| crystal | space group | system | method | magnetic moment on the La atom [Bohr magnetons] | defect relaxation volume [Å³] | nearest La–V separation [Å] | nearest La–Al separation [Å] |
|---|---|---|---|---|---|---|---|
| vanadium aluminium carbide | P6₃/mmc | substitutional La on the Al site (La_Al) | r2SCAN | 0 | 15.8 | 2.80 | 3.00 |